Simulation summary

VP2O7 in P2_1/c by r²SCAN+U -> ⟨V_Bader⟩(V) 6.7 Å³, ⟨V_Bader⟩(P) 2.8 Å³, ⟨V_Bader⟩(O) 15.7 Å³
PdAs2O6 in Pmna by r2SCAN -> average volume per atom 14.9 Å³ per atom
Sr2Pd6SiP in R-3m by r2SCAN -> average volume per atom 19.7 Å³ per atom
Sr2V2O7 in C2/m by r2SCAN -> stiffness coefficient c46 21.2 GPa
Sr2CoZnN in P4/mmm by r2SCAN -> max. atomic-sphere spin moment ms 1.33 μ_B
CaMg5Pt2 in Immm by r2SCAN -> calcium electric field gradient (Vzz) 3.82 ×10²¹ V/m², electric field gradient asymmetry η at the calcium nucleus 0.08, Ca quadrupolar coupling magnitude 3.77 MHz, highest Ca NQR frequency 0.806 MHz
Sc2Ti3Si4 in P21/c by r2SCAN -> scandium electric field gradient (Vzz) 1.36 ×10²¹ V/m², electric field gradient asymmetry η at the scandium nucleus 0.88, Sc quadrupolar coupling magnitude 7.26 MHz, highest Sc NQR frequency 1.42 MHz
Pd5Cu in C2/m by r2SCAN -> stiffness coefficient c11 271 GPa, stiffness coefficient c12 144 GPa, stiffness coefficient c13 126 GPa, stiffness coefficient c22 271 GPa, stiffness coefficient c23 125 GPa, stiffness coefficient c33 290 GPa